DFT results

formula, symmetry, system, method, result
tetragonal Sn3CdO4, P4mm, at the lattice parameters of Sn3ZnO4, PBE+D3(BJ), density of states within about 0.2 eV of the Fermi level 0.071 states/eV per atom
hexagonal TaW4C5, P-6m2, +1.5% (0001) biaxial strain, GGA-PBEsol, "density of states within about 0.2 eV of the Fermi level 0.268 states/eV per atom; energy relative to the unstrained cell 12.12 meV/atom; mean in-plane stress, positive in tension 12.06 GPa"